Simulation summary

At the r2SCAN+rVV10 level, a surface Si atom (bonded to 3 Si, and to Si of the adsorbate; level with the adsorbate-free surface's top heavy atom) beside the adsorbed product of the step Si-H* + Si(OEt)4 → Si-Si(OEt)3* + EtOH on dimerized Si(100) (2×1) with a monolayer of H, one on each dimer atom (adsorbate coverage of 0.85 per nm²) (remark: the product may have lower forms) shows a shortest bond length Si-Si of 2.36 Å, a longest bond length Si-Si of 2.42 Å and a bond length Si-Si (to the adsorbate) of 2.35 Å.